yttrium hafnium cobalt arsenide YHfCoAs$_{2}$ (P6$_{3}$mc) | r²SCAN+rVV10 | computed smallest direct gap 0.152 eV